Q: What does DFT-r2SCAN give for monoclinic Mn4Pd3Co2 [C2/m, no. 12]?
A: The N(E) within ~0.4 eV of EF is 0.656 states/eV per atom, the DOS spin polarization near EF is -32.63 % and the maximum atom-resolved spin moment is 3.739 μ_B.

Task: estimate the DFT-r2SCAN result for Br incorporated on the Se sublattice (site 1 of 3) in monoclinic Cr7Se8 [C2/m, no. 12] (1 in 16).
Answer: N(E) within ~0.4 eV of EF 0.471 states/eV per atom, DOS spin polarization near EF 4.84 %, total magnetization of the cell 7.556 μ_B and maximum atom-resolved spin moment 3.582 μ_B